DFT results

HSE06 + spin-orbit coupling predicts that the GaSb/Ga0.875Al0.125Sb heterojunction, (110) orientation, at the in-plane lattice constant of GaSb has a CBO (Ga0.875Al0.125Sb − GaSb) of 0.070 eV, a VBO (GaSb − Ga0.875Al0.125Sb) of 0.051 eV, a computed band gap E_g of GaSb of 0.593 eV and a computed band gap E_g of Ga0.875Al0.125Sb of 0.714 eV. r²SCAN gives crystalline Ti3ScC4 on a-HfO2 (remark: a learned potential made the glass) a work function of the metal surface exposed by separating the interface of 4.440 eV and a work of separation with slabs frozen at the interface geometry of 3.862 J/m^2. r2SCAN+rVV10 predicts that a MgTi2O5(001) [Cmcm]/SiSe2(100) [Ibam] junction has an ideal work of separation of 0.19 J/m^2, a minimum atom–atom distance between film and substrate of 2.87 Å and an interface dipole of 0.07 eV. r²SCAN predicts that a-Ga2O3/MoS2 monolayer (remark: a learned potential made the glass; this method failed its lab check) has a density ρ of the insulating film of 4.987 g cm⁻³ and an electronic contribution to the insulator's dielectric constant of 3.396. r2SCAN+rVV10 with HSE06 band edges gives AlP(110) [F-43m] contacted by WTe2(001) [Pmn2_1] (remark: this method failed a lab check: a barrier's change between two metals on one substrate) an n-type Schottky barrier of 0.54 eV and a p-type Schottky barrier of 1.73 eV. r²SCAN predicts that a-Er0.6Sc0.4O1.5/InAlAs2 (remark: a learned potential made the glass; this method failed its lab check) has a density ρ of the insulating film of 6.895 g cm⁻³ and an electronic contribution to the insulator's dielectric constant of 3.907. r2SCAN+rVV10 predicts that P6/mmm LaGa2(0001) on Pnma YScO3(110) (remark: this method failed a lab check: work of separation) has an ideal work of separation of 1.37 J/m^2. r2SCAN+rVV10 gives a ZrNi3(10-10) [P6_3/mmc]/MgMoO4(110) [C2/m] junction a minimum atom–atom distance between film and substrate of 1.92 Å and an interface dipole of 0.09 eV. r²SCAN predicts that K on AlN(0001) has an interfacial energy σ of 1.95 J/m^2. HSE06 + spin-orbit coupling predicts that the GaP0.4375As0.5625/Al0.25In0.75P heterojunction, (001) orientation, at the in-plane lattice constant of GaAs has a CBO (Al0.25In0.75P − GaP0.4375As0.5625) of -0.042 eV, a VBO (GaP0.4375As0.5625 − Al0.25In0.75P) of 0.372 eV, a computed band gap E_g of GaP0.4375As0.5625 of 1.672 eV and a computed band gap E_g of Al0.25In0.75P of 2.002 eV. r²SCAN gives a NiP3 contact on Si(001) an interfacial energy σ of 0.48 J/m^2. r2SCAN with HSE06 band edges predicts that crystalline ScTaC2 on a-Al2O3, with 2 O/nm² at the interface (remark: a learned potential made the glass; doubtful) has a p-type Schottky barrier of 4.408 eV.